crystal; space group; functional; result
YIn2Al; No. 123; DFT-r2SCAN; "occupation n_4d per Y atom 2.5; Y 4d-band center vs. EF (occupied states) -2.33 eV; occupation n_5s per In atom 1.1; In 5s-band center vs. EF (occupied states) -5.84 eV; occupation n_5p per In atom 2.0; In 5p-band center vs. EF (occupied states) -3.30 eV"
Tl2SnBr6; No. 87; r²SCAN+rVV10; "occupation n_4p per Br atom 5.3; mean energy of the filled bromine 4p states measured from the valence band edge -1.50 eV"